Computed values

At the HSE06 level, a single Ge atom adsorbed on a suspended 2H-MoS2 monolayer shows a most positive stable charge state of 2 e and a lowest thermodynamically stable charge state of 0.00 e. At the DD-RSH-CAM level, Ge-site Sb in cristobalite-like GeSe2 [I-42d] (remark: this method missed its lab check) shows a highest stable charge state of 1 e and a lowest stable defect charge state of -1 e. According to DD-RSH-CAM, Mg-site Ni in rock-salt MgO (remark: a further charge may be stable; this method missed its lab check) has a highest stable charge state of 2 e and a lowest stable defect charge state of -1 e. According to DD-RSH-CAM, Mo-site P in 2H-MoSe2 (remark: a charge may not be stable; this method missed its lab check) has a highest stable charge state of 1 e and a lowest stable defect charge state of -1 e. According to r2SCAN with HSE06 band edges, W in an interstitial position in cubic C [Fd-3m] (remark: a lower state may be missing; a charge may not be stable) has a highest stable charge state of 2 e. According to DD-RSH-CAM, B-site Ca in h-BN [P63/mmc] (remark: this method missed its lab check) has a highest stable charge state of 1 e and a lowest stable defect charge state of -1 e. At the r2SCAN with HSE06 band edges level, Al-site P in YAG (Y3Al5O12) (24d Wyckoff site with 4 oxygen neighbors, average site–O distance 1.77 Å) (remark: a further charge may be stable) shows a highest stable charge state of 2 e and a lowest stable defect charge state of 0.00 e. At the HSE06 level, Na on B's site in zinc-blende BP [F-43m] (remark: a charge may not be stable) shows a highest stable charge state of 2 e and a lowest stable defect charge state of -2 e. According to HSE06, B on Sn's site in α-SnO [P4/nmm] (remark: this method missed its lab check) has a highest stable charge state of 1 e and a lowest stable defect charge state of 0.00 e. At the HSE06 level, Al-site Si in CuAu-ordered GaAlAs2 [P-4m2] (ordered alloy) (remark: this method missed its lab check) shows a highest stable charge state of 1 e and a lowest stable defect charge state of 0.00 e. According to DD-RSH-CAM, C-site Er in 4H-SiC [P63mc] (site 2a, first coordination shell 4 × Si, average site–Si distance 1.89 Å) (remark: a further charge may be stable; a charge may not be stable; this method missed its lab check) has a highest stable charge state of 5 e. At the r2SCAN with HSE06 band edges level, W-site Ru in monoclinic tungsten oxide (WO3) [P21/c] (remark: a further charge may be stable) shows a highest stable charge state of 2 e. At the HSE06 level, Cd on Si's site in zinc-blende GeSi [F-43m] (remark: a charge may not be stable) shows a highest stable charge state of 1 e and a lowest stable defect charge state of -2 e. At the HSE06 level, O-site N in monoclinic Ga2O3 (4i Wyckoff site, 3 Ga neighbours, mean distance 1.87 Å) (remark: not checked against measurements) shows a highest stable charge state of 1 e and a lowest stable defect charge state of -1 e. According to DD-RSH-CAM, O-site S in trigonal YOF (remark: a further charge may be stable) has a highest stable charge state of 6 e. According to r2SCAN with HSE06 band edges, Zr-site Ce in tetragonal zirconium oxide (ZrO2) [P42/nmc] (remark: the carriers may be the host's own; a charge may not be stable; not checked against measurements) has a highest stable charge state of 2 e. According to r2SCAN with HSE06 band edges, Hf-site Ti in monoclinic hafnium zirconium oxide (HfZrO4) [P21] (ordered alloy) (remark: the carriers may be the host's own; a charge may not be stable; this method missed its lab check) has a highest stable charge state of 2 e. At the HSE06 level, H in an interstitial position in cubic CeO2 (remark: not checked against measurements) shows a highest stable charge state of 1 e and a lowest stable defect charge state of 0.00 e. At the DD-RSH-CAM level, Al in an interstitial position in rutile SnO2 (remark: a further charge may be stable; a lower state may be missing; this method missed its lab check) shows a highest stable charge state of 3 e and a lowest stable defect charge state of 0.00 e. At the DD-RSH-CAM level, Sb on S's site in zinc-blende ZnS [F-43m] (remark: a further charge may be stable; this method missed its lab check) shows a highest stable charge state of 3 e and a lowest stable defect charge state of -1 e. According to HSE06, Pb-site In in tetragonal perovskite PbTiO3 (remark: a further charge may be stable; not checked against measurements) has a highest stable charge state of 1 e and a lowest stable defect charge state of -1 e. According to DD-RSH-CAM, C in an interstitial position in greenockite (CdS) (remark: a lower state may be missing; a further charge may be stable; this method missed its lab check) has a highest stable charge state of 4 e and a lowest stable defect charge state of 0.00 e. According to DD-RSH-CAM, Ru in an interstitial position in ferroelectric LiNbO3 (remark: a lower state may be missing; a further charge may be stable; the carriers may be the host's own; a charge may not be stable; this method missed its lab check) has a highest stable charge state of 6 e. At the HSE06 level, Ge-site W in α-quartz GeO2 (remark: a further charge may be stable) shows a highest stable charge state of 2 e and a lowest stable defect charge state of 0.00 e. According to DD-RSH-CAM, Mg-site Zn in sellaite (MgF2) (remark: a further charge may be stable) has a highest stable charge state of 1 e and a lowest stable defect charge state of -2 e. According to dielectric-dependent range-separated hybrid r2SCAN, Sb at the Ge site of monolayer GeS in its puckered, phosphorene-type phase (free-standing) has a most positive stable charge state of 1 e and a lowest thermodynamically stable charge state of -1 e. At the HSE06 level, vanadium (V, which isn't a vacancy) on La's site in hexagonal La2O3 [P-3m1] (remark: this method missed its lab check) shows a highest stable charge state of 2 e. At the r2SCAN+rVV10 with HSE06 band edges level, S-site N in 1T-HfS2 [P-3m1] (remark: a further charge may be stable; this method missed its lab check) shows a highest stable charge state of 0.00 e and a lowest stable defect charge state of -1 e. According to r2SCAN with HSE06 band edges, Al-site In in rhombohedral AlF3 has a highest stable charge state of 0.00 e and a lowest stable defect charge state of -2 e. According to HSE06, vacancy–substitutional complex V_Se–Cr_W in a freestanding 2H-WSe2 sheet has a most positive stable charge state of 0.00 e and a lowest thermodynamically stable charge state of -1 e. According to DD-RSH-CAM, interstitial P in cubic Sc2O3 [Ia-3] (remark: a lower state may be missing; this method missed its lab check) has a highest stable charge state of 5 e. At the DD-RSH-CAM level, N in an interstitial position in monoclinic HfO2 (remark: a lower state may be missing; a further charge may be stable; this method missed its lab check) shows a highest stable charge state of 3 e.